Within PBEsol (partly with r2SCAN force constants) + T-matrix and Boltzmann transport, an interstitial chromium atom (Crᵢ) in cubic boron nitride (neutral, 1e20 defects/cm³) (remark: the same calculation in r2SCAN missed its lab check; may not be converged in the phonon mesh; from a small supercell, whose images affect the defect strongly; rough, as a distortion around the defect is nearly unstable) is found to have a lattice thermal conductivity at 300 K (with only the defect's force-constant change, as if it had no mass) of 199 W/(m K).
Silver substituting for germanium (Ag_Ge) in zinc-blende GeSi (space group F4̄3m, no. 216) (ordered model, charge -1, no free-carrier scattering, 1e20 defects/cm³) was studied in HSE06 (partly with r2SCAN force constants) + T-matrix and Boltzmann transport (remark: the same calculation in r2SCAN missed its lab check on dopants that give free carriers; rough, as its electronic state depends on the k-points; the real, disordered material conducts heat much less well; the force constants are rough), where its lattice thermal conductivity at 300 K (with only the defect's mass change) equals 97.5 W/(m K) and its lattice thermal conductivity at 300 K (with only the defect's force-constant change) equals 33.3 W/(m K).
Within HSE06 (partly with r2SCAN force constants) + T-matrix and Boltzmann transport, calcium substituting for indium (Ca_In) in bixbyite indium(III) oxide (space group Ia3̄, no. 206) (C2-symmetric In site, charge +1, no free-carrier scattering, 1e20 defects/cm³) (remark: the same calculation in r2SCAN missed its lab check on dopants that give free carriers; the defect's scattering is probably a little low) is found to have a lattice thermal conductivity at 300 K (with only the defect's force-constant change) of 11.0 W/(m K).
An interstitial arsenic atom (Asᵢ) in 4H-silicon carbide (4H polytype, neutral, 1 unpaired electron, 1e20 defects/cm³, averaged over directions) was studied in PBEsol (partly with r2SCAN force constants) + T-matrix and Boltzmann transport (remark: the same calculation in r2SCAN missed its lab check; leaves out scattering by the defect's spin or reorientation; from a small supercell, whose images affect the defect strongly; rough, as a distortion around the defect is nearly unstable), where its lattice thermal conductivity at 300 K (with only the defect's force-constant change, as if it had no mass) equals 165 W/(m K).
Rh on Zn's site in wurtzite ZnO (space group P63mc) (neutral, 3 unpaired electrons, averaged over directions) was studied in r2SCAN + T-matrix and Boltzmann transport (remark: this method missed its lab check; leaves out scattering by the defect's spin or reorientation), where its lattice thermal conductivity at 300 K (1e17 defects/cm³) equals 48.0 W/(m K), its lattice thermal conductivity at 300 K (1e18 defects/cm³) equals 47.4 W/(m K), its lattice thermal conductivity at 300 K (1e19 defects/cm³) equals 43.3 W/(m K), its lattice thermal conductivity at 300 K (1e20 defects/cm³) equals 31.1 W/(m K) and its lattice thermal conductivity at 300 K (1e21 defects/cm³) equals 14.6 W/(m K).
Strontium substituting for silicon (Sr_Si) in β-silicon nitride (space group P6₃/m, no. 176) (charge -2, Sr relaxed off the site, like an interstitial beside a vacancy, no free-carrier scattering, 1e20 defects/cm³) was studied in r2SCAN + T-matrix and Boltzmann transport (remark: this method missed its lab check on dopants that give free carriers; the defect's scattering is probably a little low; this method makes the pure crystal's conductivity far too high), where its lattice thermal conductivity at 300 K (perpendicular to c) equals 52.0 W/(m K) and its lattice thermal conductivity at 300 K (along c) equals 83.8 W/(m K).
Ta on Al's site in wurtzite AlN (space group P63mc) (charge +1, 1 unpaired electron, no free-carrier scattering, averaged over directions) was studied in PBEsol (partly with r2SCAN force constants) + T-matrix and Boltzmann transport (remark: the same calculation in r2SCAN missed its lab check on dopants that give free carriers; the defect's scattering is probably a little low; leaves out scattering by the defect's spin or reorientation; from a small supercell, whose images affect the defect strongly; the force constants are rough; sensitive to a small gap between the defect's levels), where its lattice thermal conductivity at 300 K (1e17 defects/cm³) equals 309 W/(m K), its lattice thermal conductivity at 300 K (1e18 defects/cm³) equals 287 W/(m K), its lattice thermal conductivity at 300 K (1e19 defects/cm³) equals 216 W/(m K), its lattice thermal conductivity at 300 K (1e20 defects/cm³) equals 94.6 W/(m K) and its lattice thermal conductivity at 300 K (1e21 defects/cm³) equals 23.1 W/(m K).
Within r2SCAN + T-matrix and Boltzmann transport, Mn on Ga's site in wurtzite GaN (space group P63mc) (charge +2, 2 unpaired electrons, no free-carrier scattering, 1e20 defects/cm³) (remark: this method missed its lab check on dopants that give free carriers; the defect's scattering is probably a little low; leaves out scattering by the defect's spin or reorientation; the change in the bonds probably reaches beyond the atoms calculated) is found to have a lattice thermal conductivity at 300 K (perpendicular to c) of 159 W/(m K) and a lattice thermal conductivity at 300 K (along c) of 152 W/(m K).
Within PBEsol (partly with r2SCAN force constants) + T-matrix and Boltzmann transport, tantalum substituting for aluminum (Ta_Al) in zinc-blende aluminium phosphide (charge +2, no free-carrier scattering, 1e20 defects/cm³) (remark: the same calculation in r2SCAN missed its lab check on dopants that give free carriers; the defect's scattering is probably a little low; from a small supercell, whose images affect the defect strongly) is found to have a lattice thermal conductivity at 300 K (with only the defect's force-constant change) of 49.3 W/(m K).
S on Si's site in diamond cubic Si (space group Fd-3m) (neutral) was studied in PBEsol (partly with r2SCAN force constants) + T-matrix and Boltzmann transport (remark: the same calculation in r2SCAN missed its lab check; rough, as it's largely extrapolated to long waves; rough, as its electronic state depends on the k-points; the force constants are rough; sensitive to a small gap between the defect's levels), where its lattice thermal conductivity at 300 K (1e21 defects/cm³) equals 19.1 W/(m K).
Titanium substituting for gallium (Ti_Ga) in zinc-blende gallium(III) arsenide (charge -1, 2 unpaired electrons, no free-carrier scattering, 1e20 defects/cm³) was studied in r2SCAN + T-matrix and Boltzmann transport (remark: this method missed its lab check on dopants that give free carriers; leaves out scattering by the defect's spin or reorientation), where its lattice thermal conductivity at 300 K (with only the defect's mass change) equals 40.6 W/(m K).
Within PBEsol (partly with r2SCAN force constants) + T-matrix and Boltzmann transport, sulfur substituting for oxygen (S_O) in rutile stannic oxide (neutral, 1e20 defects/cm³, averaged over directions) (remark: the same calculation in r2SCAN missed its lab check) is found to have a lattice thermal conductivity at 300 K (with only the defect's mass change) of 37.6 W/(m K) and a lattice thermal conductivity at 300 K (with only the defect's force-constant change) of 30.1 W/(m K).